DFT results

## Mg5Y (R32), (10-10) surface, 9.6 Å film
r2SCAN results
near-Fermi-level density of states (DOS, window half-width ≈ 0.2 eV): 0.731 states/eV per atom

## (100) BaGa₄ surface (No. 139), 6.8 Å slab
r2SCAN results
near-Fermi-level density of states (DOS, window half-width ≈ 0.2 eV): 0.529 states/eV per atom

## (101̄0) Ti₃Rh₄Au surface (No. 166), 5.0 Å slab
PBEsol results
near-Fermi-level density of states (DOS, window half-width ≈ 0.2 eV): 0.627 states/eV per atom

## (110) CrAu₈ surface (No. 139), 12.2 Å slab
r2SCAN+rVV10 results
near-Fermi-level density of states (DOS, window half-width ≈ 0.2 eV): 0.319 states/eV per atom
near-E_F spin polarization: 14.84 %
maximum local spin moment: 3.938 μB

## (010) Sc₃P surface (No. 62), 4.1 Å slab
LDA results
near-Fermi-level density of states (DOS, window half-width ≈ 0.2 eV): 1.623 states/eV per atom

## Sc3Pt3CuGe2 (P-62m), (10-10) surface, 17.0 Å film
r2SCAN results
near-Fermi-level density of states (DOS, window half-width ≈ 0.2 eV): 0.525 states/eV per atom

## SrY4In5 (P4/mmm), (110) surface, 10.6 Å film
r2SCAN results
near-Fermi-level density of states (DOS, window half-width ≈ 0.2 eV): 0.625 states/eV per atom

## (110) VRh₈ surface (No. 139), 11.3 Å slab
r2SCAN+SOC results
near-Fermi-level density of states (DOS, window half-width ≈ 0.2 eV): 1.252 states/eV per atom